DFT results

Ge2P2Te5 in P-3m1
functional: LDA
bulk modulus B0: 48 GPa

Cd4S3O in P-43m
functional: PBEsol
bulk modulus B0: 70 GPa

Ag2MgSnCl6 in R3
functional: PET-MAD-S 1.6 (machine-learned potential)
bulk modulus B0: 39 GPa

W3Mo in Pm-3n
functional: PET-OMAD-S (machine-learned potential)
bulk modulus B0: 294 GPa

NiAl4Pb in P4/mmm
functional: PBEsol
bulk modulus B0: 61 GPa

Be3Hg5S6Se2 in P3m1
functional: PET-OMat-S (machine-learned potential)
bulk modulus B0: 54 GPa

NiAlGe in P4/nmm
functional: MACE-MPA-0 (machine-learned potential)
bulk modulus B0: 113 GPa

ordered Sn0.25Si0.75 in P-3m1
functional: PBEsol
bulk modulus B0: 73 GPa